According to r2SCAN molecular dynamics, the recoil ejection of H from the surface of clean Mo(110) surface after addition of 7.2 H/nm² (outermost H atom with 3 H-Mo bonds to the surface, 3.318 eV recoil along the outward surface normal, 0.84 nm² cell, 0 K, single trajectory) has a highest force resisting the escape of H from the surface of 2.02 eV/Å, a height of the H atom above its initial position when the force peaks of 0.98 Å, a polar angle of the outgoing velocity as the H comes free of 18 degrees, a surface-parallel component of the H kinetic energy at escape of 0.02 eV, a total kinetic energy of the slab atoms at the moment the H comes clear of 0.01 eV and a largest slab-atom displacement at the moment the ejected H comes clear of 0.04 Å. At the r2SCAN molecular dynamics level, the recoil ejection of H from the surface of hydrogen-terminated silicon (100)-(2×1) with singly capped dimer atoms, modified by adding 0.8 × 10¹⁴ cm⁻² of HF (1.18 nm² slab at 0 K, H launched at 3.705 eV along the outward normal from 0.01 Å below the top atom, 1 bond to substrate Si, single run) shows a highest force resisting the escape of H from the surface of 2.91 eV/Å, a height of the H atom above its initial position when the force peaks of 0.62 Å, a polar angle of the outgoing velocity as the H comes free of 27 degrees, a surface-parallel component of the H kinetic energy at escape of 0.05 eV, a total kinetic energy of the slab atoms at the moment the H comes clear of 0.03 eV and a largest slab-atom displacement at the moment the ejected H comes clear of 0.08 Å.